{"formula": "VHfSi2O7", "sg": "C2, #5", "xc": "r2SCAN+U", "magnitude of the V quadrupole coupling constant [MHz]": 3.33, "highest pure quadrupole resonance frequency of vanadium [MHz]": 0.713, "EFG Vzz (Si) [×10²¹ V/m²]": 1.81, "Si quadrupolar asymmetry parameter ηQ": 0.42}
{"formula": "Y5Pd4Ga", "sg": "P4/mmm", "xc": "r2SCAN meta-GGA", "EFG Vzz (Ga) [×10²¹ V/m²]": -3.95, "Ga quadrupolar asymmetry parameter ηQ": 0.00, "magnitude of the Ga quadrupole coupling constant [MHz]": 16.4, "highest pure quadrupole resonance frequency of gallium [MHz]": 8.18}